Computed values

| crystal | symmetry | functional | result |
|---|---|---|---|
| ScPt3Zn2 | P4/mmm | r2SCAN | unscreened free-carrier plasma energy ħω_p 4.68 eV; smallest principal Drude plasma energy ħω_p 4.55 eV; plasmonic FOM (−Re ε/Im ε) at 633 nm 0.36; solar-weighted absorptance of an optically thick sample 39 %; luminous transmittance T$_{lum}$ for a 10 nm thin film 24 %; hyperbolic bandwidth 0.00 eV |
| La$_2$Mg$_2$In$_3$ | Cmcm | r2SCAN | unscreened free-carrier plasma energy ħω_p 2.32 eV; smallest principal Drude plasma energy ħω_p 1.71 eV; lowest plasmon frequency 11.55 eV; plasmonic FOM (−Re ε/Im ε) at 633 nm 0.05; solar-weighted absorptance of an optically thick sample 44 %; luminous transmittance T$_{lum}$ for a 10 nm thin film 21 % |
| ScHf$_3$Zr$_4$N$_8$ | R$\bar{3}$m | r2SCAN | unscreened free-carrier plasma energy ħω_p 6.99 eV; smallest principal Drude plasma energy ħω_p 6.28 eV; lowest plasmon frequency 3.10 eV; optical transparency window width ΔE above the plasmon 0.08 eV; plasmonic FOM (−Re ε/Im ε) at 633 nm 6.6; solar-weighted absorptance of an optically thick sample 14 % |
| CsRu$_2$As$_2$ | I4/mmm | r2SCAN | unscreened free-carrier plasma energy ħω_p 3.03 eV; smallest principal Drude plasma energy ħω_p 1.39 eV; lowest plasmon frequency 13.82 eV; solar-weighted absorptance of an optically thick sample 61 %; luminous transmittance T$_{lum}$ for a 10 nm thin film 31 %; hyperbolic bandwidth 0.00 eV |
| MgIrGa$_3$ | P2$_1$/m | r2SCAN | unscreened free-carrier plasma energy ħω_p 4.33 eV; smallest principal Drude plasma energy ħω_p 3.63 eV; lowest plasmon frequency 15.82 eV; plasmonic FOM (−Re ε/Im ε) at 633 nm 0.13; solar-weighted absorptance of an optically thick sample 39 %; luminous transmittance T$_{lum}$ for a 10 nm thin film 20 % |
| tetragonal NdNi2Bi2 | No. 129 | r2SCAN | unscreened free-carrier plasma energy ħω_p 3.75 eV; smallest principal Drude plasma energy ħω_p 3.15 eV; lowest plasmon frequency 13.87 eV; plasmonic FOM (−Re ε/Im ε) at 633 nm 0.06; solar-weighted absorptance of an optically thick sample 44 %; luminous transmittance T$_{lum}$ for a 10 nm thin film 28 % |
| Pt$_2$HfGa | Fm$\bar{3}$m | r2SCAN | unscreened free-carrier plasma energy ħω_p 6.14 eV; lowest plasmon frequency 14.82 eV; plasmonic FOM (−Re ε/Im ε) at 633 nm 0.72; solar-weighted absorptance of an optically thick sample 36 %; luminous transmittance T$_{lum}$ for a 10 nm thin film 49 %; average interband dielectric loss factor ε″ over the 800–2500 nm band 40 |
| Ti3Zn4Ga2 | C2/m | r2SCAN | unscreened free-carrier plasma energy ħω_p 3.20 eV; smallest principal Drude plasma energy ħω_p 2.31 eV; lowest plasmon frequency 15.52 eV; solar-weighted absorptance of an optically thick sample 49 %; luminous transmittance T$_{lum}$ for a 10 nm thin film 33 %; hyperbolic bandwidth 0.00 eV |